First-principles data

We ran PBEsol on V5MnRu4 in P4/mmm, No. 123 (remark: without LO-TO splitting) and found that its top optical phonon is 297 cm-1.
When a substitutional Sn impurity at the Al site (Sn(Al)) in Pt2CuAl in I4/mmm, No. 139 (on 1 of 8 sublattice sites) is calculated with r²SCAN (remark: doubtful), the substitution energy is 1.74 eV.
We ran HSE06@PBE on a (010)-oriented ordered Si0.5Ge0.5 surface in Cm, No. 8 (7.9 Å thick hydrogen-passivated film) and found that its computed smallest direct gap is 1.826 eV.
When In2Al9GeAs2Sb10 in P3m1, No. 156 (middle pair) is calculated with PBEsol (remark: doubtful: the moment doesn't fit the electron count, so bands are partly filled on this k-mesh), the computed gap between filled and empty levels is 0.000 eV.
When a neutral Ti vacancy (V(Ti)) (site 3 of 3) in ZrTi3C2S2 in P3m1, No. 156 (32-site supercell, all Δμ = 0 relative to the elemental phases) is calculated with PET-OMat-S (machine-learned potential), the defect formation energy is 4.42 eV.
In experiments on bulk GaTe (layered, C2/m), the band gap is 1.8 eV (0 K). We ran r²SCAN on a (110)-oriented rock-salt gallium telluride surface in Fm-3m, No. 225 (4.1 Å thin film) and found that its computed band gap is 0.00 eV.
We ran HISS on a (001)-oriented Ag5Al6 surface in C2/m, No. 12 (13.3 Å thin film) and found that its computed band gap is 0.00 eV.
When Se substituting for As (site 2 of 4) in BaIn2As2 in P2/m (6.25% Se) is calculated with r²SCAN, the lattice constant a is 10.35 Å, the lattice constant b is 4.381 Å, the lattice constant c is 13.43 Å, the mean distance from the doped site to its 3 nearest neighbours is 2.836 Å and the change in volume per atom is 0.781 %.